According to DFT-PBEsol, Mn on Au's site in Au in Fm-3m has a local magnetic moment of the Mn defect atom along the cell's of 4.03 μB.